r2SCAN gives CaPt2In2 (P21/m, no. 11) a field gradient Vzz (Ca) of 3.81 ×10²¹ V/m², a field gradient's asymmetry (Ca) of 0.38, a quadrupole coupling size (Ca) of 3.76 MHz and a highest NQR line (Ca) of 0.794 MHz.

r2SCAN+U predicts that CaCo2O4 (Pnma) has a field gradient Vzz (Ca) of 2.42 ×10²¹ V/m², a field gradient's asymmetry (Ca) of 0.85, a quadrupole coupling size (Ca) of 2.39 MHz and a highest NQR line (Ca) of 0.472 MHz.

r2SCAN predicts that Sc2Mg2Hf (I4/mmm, no. 139) has a field gradient Vzz (Sc) of -0.13 ×10²¹ V/m², a field gradient's asymmetry (Sc) of 0.00, a quadrupole coupling size (Sc) of 0.690 MHz, a highest NQR line (Sc) of 0.148 MHz, a field gradient Vzz (Mg) of 0.03 ×10²¹ V/m² and a field gradient Vzz (Hf) of 9.11 ×10²¹ V/m².

r2SCAN+rVV10 gives Nb3SeI6Cl (P3m1, no. 156) a field gradient Vzz (Cl) of -8.01 ×10²¹ V/m², a field gradient's asymmetry (Cl) of 0.00, a quadrupole coupling size (Cl) of 15.8 MHz and a highest NQR line (Cl) of 7.91 MHz.

r2SCAN predicts that NbIrGa (P-6m2, no. 187) has a field gradient Vzz (Nb) of -8.64 ×10²¹ V/m², a field gradient's asymmetry (Nb) of 0.00, a quadrupole coupling size (Nb) of 66.9 MHz, a highest NQR line (Nb) of 11.1 MHz, a field gradient Vzz (Ga) of 13.9 ×10²¹ V/m² and a field gradient's asymmetry (Ga) of 0.00.

r2SCAN gives Pt2TiAl (C2/m, no. 12) a field gradient Vzz (Ti) of -2.45 ×10²¹ V/m², a field gradient's asymmetry (Ti) of 0.20, a quadrupole coupling size (Ti) of 14.6 MHz, a highest NQR line (Ti) of 3.12 MHz, a field gradient Vzz (Al) of -1.73 ×10²¹ V/m² and a field gradient's asymmetry (Al) of 0.78.

r2SCAN gives BaPdPt (Imma, no. 74) a field gradient Vzz (Ba) of 1.36 ×10²¹ V/m², a field gradient's asymmetry (Ba) of 0.89, a quadrupole coupling size (Ba) of 7.75 MHz, a highest NQR line (Ba) of 4.36 MHz, a field gradient Vzz (Pd) of -14.3 ×10²¹ V/m² and a field gradient's asymmetry (Pd) of 0.01.

r2SCAN predicts that HgMn(SCN)4 (I-4, no. 82) has a field gradient Vzz (N) of -3.37 ×10²¹ V/m², a field gradient's asymmetry (N) of 0.57, a quadrupole coupling size (N) of 1.66 MHz, a highest NQR line (N) of 1.48 MHz, a field gradient Vzz (S) of 19.3 ×10²¹ V/m² and a field gradient's asymmetry (S) of 0.73.

r2SCAN predicts that Rb2Zn(N3)4 (Pca21, no. 29) has a field gradient Vzz (Zn) of 4.83 ×10²¹ V/m², a field gradient's asymmetry (Zn) of 0.92, a quadrupole coupling size (Zn) of 14.3 MHz and a highest NQR line (Zn) of 3.82 MHz.

r2SCAN gives BaRh2(SeO3)4 (P2/c, no. 13) a field gradient Vzz (Ba) of -6.35 ×10²¹ V/m², a field gradient's asymmetry (Ba) of 0.10, a quadrupole coupling size (Ba) of 36.2 MHz and a highest NQR line (Ba) of 18.1 MHz.

r2SCAN+rVV10 gives α-magnesium dichloride a field gradient Vzz (Mg) of 0.25 ×10²¹ V/m², a field gradient's asymmetry (Mg) of 0.00, a quadrupole coupling size (Mg) of 1.21 MHz, a highest NQR line (Mg) of 0.363 MHz, a field gradient Vzz (Cl) of -2.23 ×10²¹ V/m² and a field gradient's asymmetry (Cl) of 0.00.

r2SCAN predicts that La6Cu5Al (Cmmm, no. 65) has a field gradient Vzz (Al) of 0.70 ×10²¹ V/m², a field gradient's asymmetry (Al) of 0.92, a quadrupole coupling size (Al) of 2.48 MHz and a highest NQR line (Al) of 0.665 MHz.

r2SCAN predicts that LaBi2O4At (P4/mmm, no. 123) has a field gradient Vzz (La) of -9.74 ×10²¹ V/m², a field gradient's asymmetry (La) of 0.00, a quadrupole coupling size (La) of 48.5 MHz, a highest NQR line (La) of 10.4 MHz, a field gradient Vzz (Bi) of -16.0 ×10²¹ V/m² and a field gradient's asymmetry (Bi) of 0.00.

r2SCAN+U+rVV10 predicts that Tl2PbMnBr6 (R-3, no. 148) has a field gradient Vzz (Tl) of 6.06 ×10²¹ V/m², a field gradient's asymmetry (Tl) of 0.00, a field gradient Vzz (Pb) of 6.79 ×10²¹ V/m², a field gradient's asymmetry (Pb) of 0.02, a field gradient Vzz (Mn) of 0.33 ×10²¹ V/m² and a field gradient's asymmetry (Mn) of 0.01.

r2SCAN gives Ti5B2P (I4/mcm, no. 140) a field gradient Vzz (B) of 0.32 ×10²¹ V/m², a field gradient's asymmetry (B) of 0.68, a quadrupole coupling size (B) of 0.312 MHz, a highest NQR line (B) of 0.167 MHz, a field gradient Vzz (P) of 2.63 ×10²¹ V/m² and a field gradient's asymmetry (P) of 0.00.

r2SCAN predicts that Rh12GaB6 (Im-3, no. 204) has a field gradient Vzz (Rh) of -3.88 ×10²¹ V/m², a field gradient's asymmetry (Rh) of 0.06, a field gradient Vzz (Ga) of 0.00 ×10²¹ V/m², a field gradient Vzz (B) of -0.42 ×10²¹ V/m², a field gradient's asymmetry (B) of 0.87 and a quadrupole coupling size (B) of 0.409 MHz.

r2SCAN gives Sc3Zn2Ga (P4/mmm, no. 123) a field gradient Vzz (Zn) of 0.94 ×10²¹ V/m², a field gradient's asymmetry (Zn) of 0.00, a quadrupole coupling size (Zn) of 2.78 MHz, a highest NQR line (Zn) of 0.835 MHz, a field gradient Vzz (Ga) of -2.91 ×10²¹ V/m² and a field gradient's asymmetry (Ga) of 0.00.

r2SCAN predicts that MnPd7P2 (I4/mmm) has a field gradient Vzz (Mn) of -0.09 ×10²¹ V/m², a field gradient's asymmetry (Mn) of 0.00, a quadrupole coupling size (Mn) of 0.734 MHz, a highest NQR line (Mn) of 0.220 MHz, a field gradient Vzz (P) of 0.08 ×10²¹ V/m² and a field gradient's asymmetry (P) of 0.00.

r2SCAN+rVV10 gives Tl2SnI4 (Cmmm, no. 65) a field gradient Vzz (Tl) of -4.59 ×10²¹ V/m², a field gradient's asymmetry (Tl) of 0.42, a field gradient Vzz (Sn) of 0.70 ×10²¹ V/m² and a field gradient's asymmetry (Sn) of 0.08.

r2SCAN gives Ti6RhGa (Amm2, no. 38) a field gradient Vzz (Rh) of 2.33 ×10²¹ V/m², a field gradient's asymmetry (Rh) of 0.10, a field gradient Vzz (Ga) of -1.99 ×10²¹ V/m², a field gradient's asymmetry (Ga) of 0.95, a quadrupole coupling size (Ga) of 8.25 MHz and a highest NQR line (Ga) of 4.70 MHz.

r2SCAN predicts that TiSn3O8 (Immm, no. 71) has a field gradient Vzz (Ti) of -2.68 ×10²¹ V/m², a field gradient's asymmetry (Ti) of 0.59, a quadrupole coupling size (Ti) of 16.0 MHz and a highest NQR line (Ti) of 3.31 MHz.

r2SCAN predicts that Y2Co2Ni15 (R-3m, no. 166) has a field gradient Vzz (Y) of 3.24 ×10²¹ V/m², a field gradient's asymmetry (Y) of 0.00, a field gradient Vzz (Co) of 0.25 ×10²¹ V/m², a field gradient's asymmetry (Co) of 0.00, a quadrupole coupling size (Co) of 2.50 MHz and a highest NQR line (Co) of 0.535 MHz.

r2SCAN predicts that Li2Nd2Si3 (Cmcm) has a field gradient Vzz (Li) of -0.06 ×10²¹ V/m², a field gradient's asymmetry (Li) of 0.15, a quadrupole coupling size (Li) of 0.054 MHz and a highest NQR line (Li) of 0.027 MHz.

r2SCAN+U+rVV10 gives NaTl3MnCl6 (R-3c, no. 167) a field gradient Vzz (Na) of -0.51 ×10²¹ V/m², a field gradient's asymmetry (Na) of 0.00, a quadrupole coupling size (Na) of 1.29 MHz, a highest NQR line (Na) of 0.645 MHz, a field gradient Vzz (Tl) of -4.04 ×10²¹ V/m² and a field gradient's asymmetry (Tl) of 0.78.